Task: estimate the DFT-PBEsol result for orthorhombic WV3O8 (tungsten vanadium oxide) in Cmmm ((001) biaxial strain, ε_∥ = +2%, ε_⊥ = 0).
Answer: net magnetization 0.38 μB/atom

Task: estimate the N12-SX result for Mg2AlSi2 in Immm (+0.8% uniaxial strain along [010]).
Answer: average DOS within approximately ±0.2 eV of the Fermi level 0.275 states/eV per atom

Task: estimate the DFT (r2SCAN) result for monoclinic HfSn2TiS8 (hafnium tin titanium sulfide) in C2/m.
Answer: CBM effective mass 0.26 m_0

Q: What does EV93 give for tetragonal Sr2Ca2As2Se in I4/mmm (pressurized to 1 GPa)?
A: The calculated E_g^dir is 0.911 eV.

Q: What does DFT (r2SCAN) give for tetragonal intermetallic Ti4Mn3Fe in P4/mmm?
A: The average volume per atom is 12.9 A^3/atom.

Task: estimate the r²SCAN+SOC result for Zr4Ta2SiC4 in C2/m.
Answer: calculated E_gap 0.00 eV

Q: What does DFT (r2SCAN) give for AgCNO in Pnnm?
A: The average volume per atom is 14.7 A^3/atom.

Task: estimate the hybrid DFT (HSE06) result for tetragonal BaCdBiH (barium cadmium bismuth hydride) in P4/nmm (constrained to the BaCdBiF lattice).
Answer: calculated E_gap 0.73 eV

Task: estimate the WC result for tetragonal WMn2Ge (tungsten manganese germanide) in P4/mmm ((001) biaxial strain, ε_∥ = +2.25%, ε_⊥ = 0).
Answer: reflectance at 589 nm 60.10 %, refractive index n (λ = 589 nm) 3.579, Im(ñ) at 589 nm 3.861, refractive index n (λ = 193 nm) 1.462 and Im(ñ) at 193 nm 2.763

Task: estimate the HSE06+D3(BJ) result for triclinic C14H4F6N4 in P-1.
Answer: formation energy from the elements -0.45 eV/atom

Task: estimate the M06-SX result for cubic lithium nitride in Pm-3m.
Answer: calculated E_g^dir 2.707 eV

Q: What does DFT (r2SCAN) give for cubic V3NiN (vanadium nickel nitride) in Pm-3m (constrained to the V3PtN lattice) (remark: doubtful: the cells may be in different spin or electronic states, so their differences needn't come from the stated change)?
A: The average DOS within approximately ±0.2 eV of the Fermi level is 0.759 states/eV per atom, the polycrystalline shear modulus in the Voigt-Reuss-Hill approximation is 117.3 GPa, the Young's modulus (Voigt–Reuss–Hill average) is 293.0 GPa, the C11 is 407.5 GPa, the C12 is 87.82 GPa and the C44 is 95.23 GPa.